Simulation summary

When 3C-SiC (F-43m) with Zn on 1.56% of the Si sites (7.6×10²⁰ cm⁻³) (periodic array of neutral dopants, at the undoped r2SCAN lattice, no spin-orbit coupling) is calculated with LAK on r2SCAN geometries (remark: not checked against measurements; the valence band edge is ill-defined), the change in energy with doping of the lowest level split from the top of the valence band, for majority spin is -0.204 eV, the weight of the valence band maximum (VBM) state in its lowest split level, majority spin is 40 %, the doping-induced energy shift of the second-lowest VBM sublevel, majority spin is 0.168 eV and the majority-spin spectral weight of the second-lowest level of the split valence band edge is 57 %.

We ran r2SCAN+rVV10 on the reaction Si-O + H2S → Si-SH + H-O of one molecule with one Si-O bond in phosphosilicate glass with one P to eight Si (modelled as Si32P4O74) (at one 1.63 Å bond picked for a low transition state, with the attacked Si bonded to 4 O, and the leaving O to 2 Si at an angle of 127° to the bond, with the molecule beside it, before it reacts) (remark: the glass is a bond-switching model) and found that its attacked-Si Bader charge is 3.27 e, its Bader charge of the leaving oxygen is -1.63 e, its partial charge (Bader) on the molecule's S is 0.06 e and its QTAIM charge of the transferred H atom is -0.01 e.

We ran r2SCAN+rVV10 on a polar Pca2_1 Hf$_{0.5}$Zr$_{0.5}$O$_2$(001) slab between the O faces of two RuO$_2$(100) electrodes shorted together (8 cation planes thick, ordered alloy, rutile RuO2 strained to fit the film, abrupt single-domain model, polarization counted from cubic fluorite, with 1 O added for each outermost cation at its top interface, polarized away from the top interface, planes counted from the interface that the polarization points away from) (remark: not checked against measurements) and found that its cation ⟨q$_{Bader}$⟩ in cation layer 1 is 2.65 e, its cation ⟨q$_{Bader}$⟩ in cation layer 2 is 2.67 e, its cation ⟨q$_{Bader}$⟩ in cation layer 3 is 2.67 e, its cation ⟨q$_{Bader}$⟩ in cation layer 4 is 2.67 e, its cation ⟨q$_{Bader}$⟩ in cation layer 5 is 2.67 e and its cation ⟨q$_{Bader}$⟩ in cation layer 6 is 2.67 e.

When the reaction Fe(acac)3* → Fe vacancy + Fe(acac)3(g) at a top Fe atom (originally bonded to 5 F) on 5-fold site on the FeF$_3$(01$\bar{1}$2) surface (1.33 nm² supercell) is calculated with HSE06-D3(BJ)//r2SCAN+rVV10 (remark: not checked against measurements; a state may be metastable; another spin state is close in energy; crowded by its periodic images), the energy cost of releasing the etch product from the surface into the gas phase is 2.09 eV.